{"compound": "SrCF", "space_group": "C2/m, No. 12", "system": "(010) facet, 8.1-Å-thick slab", "method": "r2SCAN", "ionization energy [eV]": 4.80}
{"compound": "TaIrGe", "space_group": "P-43m", "method": "MACE-MPA-0 (machine-learned potential)", "E_form [eV atom⁻¹]": -0.35}
{"compound": "Zr2ZnAl", "system": "(010)-oriented film, film thickness ~8 Å, plane indexed on the ordered lattice, Ga replacing the outermost Al atoms", "method": "PBEsol", "average nearest-neighbor distance ⟨d_NN⟩ [Å]": 2.666, "thickness t measured between outermost atomic centres [Å]": 6.415, "distance from a substituted site to the nearest host atom in the film [Å]": 2.548}
{"compound": "Zr6MoW3", "space_group": "Amm2", "method": "r2SCAN", "E_form [eV atom⁻¹]": 0.19}
{"compound": "Ba2MnB2O6", "space_group": "C2/m, No. 12", "method": "PBEsol", "remark": "not the ground state", "frequency of the lowest Γ-point optical mode (negative values denote imaginary frequencies) [1/cm]": 70.09}
{"compound": "Co5Ga6", "space_group": "Immm, No. 71", "system": "(001) facet, 12.0-Å-thick slab", "method": "LDA", "density of electronic states g(E) within roughly 0.2 eV on either side of the Fermi level [states/eV per atom]": 0.548}
{"compound": "TaCo4Ag", "space_group": "F-43m, No. 216", "system": "neutral Co monovacancy, 24-atom supercell", "method": "HSE06", "density of electronic states g(E) within roughly 0.4 eV on either side of the Fermi level [states/eV per atom]": 0.373, "DOS spin polarization near E_F [%]": -20.63, "total spin magnetic moment of the cell [μ_B]": 23.63, "maximum local spin moment [μ_B]": 2.019}
{"compound": "AsSe2", "space_group": "C2/m, No. 12", "system": "two-dimensional crystal, 3 layers thick", "method": "r²SCAN+D3(BJ)", "hole eff. mass (directional harmonic avg.) [m0]": 0.285}
{"compound": "ZnHgPb8Se8Te2", "space_group": "Amm2", "method": "r2SCAN", "density [g/cm3]": 7.895, "average nearest-neighbor distance ⟨d_NN⟩ [Å]": 2.831, "cell parameter a [Å]": 6.242, "b [Å]": 6.242, "c-axis lattice parameter [Å]": 30.34, "mean Hg–neighbor distance (6 nearest neighbors) [Å]": 3.030}
{"compound": "Y3O4Br", "space_group": "Cmcm, No. 63", "method": "CAM-B3LYP", "calculated largest spacing between adjacent energy levels near the Fermi level [eV]": 8.908, "calculated HOMO-LUMO energy gap ΔE_HL [eV]": 8.908}
{"compound": "KH3Cu2S2O10", "space_group": "C2/m, No. 12", "method": "HISS", "remark": "doubtful", "calculated largest spacing between adjacent energy levels near the Fermi level [eV]": 5.050}
{"compound": "BiSb3Te3", "space_group": "C2/m", "system": "S substituting for Te (next to 3 Sb), 1 in 18", "method": "r²SCAN+D3(BJ)", "substitution energy E_sub [eV]": -0.05}
{"compound": "ordered BeSe0.25Te0.75", "space_group": "P-4m2, No. 115", "system": "Se-site As, 1 in every 8 substituted", "method": "PBEsol", "substitution energy E_sub [eV]": 1.93}
{"compound": "MgTaN2", "space_group": "I41/amd", "system": "O substituting for N, 1 in 16", "method": "LDA", "density of electronic states g(E) within roughly 0.4 eV on either side of the Fermi level [states/eV per atom]": 0.185}
{"compound": "Mg4TiSiO8", "space_group": "C2/m, No. 12", "system": "Si-site Bi, 1 in every 4 substituted", "method": "r2SCAN", "cell parameter a [Å]": 10.27, "b [Å]": 5.911, "c-axis lattice parameter [Å]": 5.929, "doped-site bond distance d_avg, averaged over the 6 nearest neighbours [Å]": 2.230, "change in average atomic volume [%]": 3.384}
{"compound": "chalcopyrite CuGaS2", "space_group": "I-42d, No. 122", "system": "Ga-site Ti, Ti doping level: 25%", "measured": "undoped CuGaS2 (chalcopyrite, I-42d): band gap = 2.54 eV (single crystal, 10 K, A-exciton series limit, E parallel c, exciton reflectivity spectra)", "method": "HSE06", "calculated largest spacing between adjacent energy levels near the Fermi level [eV]": 1.585, "calculated HOMO-LUMO energy gap ΔE_HL [eV]": 1.585, "total spin magnetic moment of the cell [μ_B]": 1, "maximum local spin moment [μ_B]": 0.830}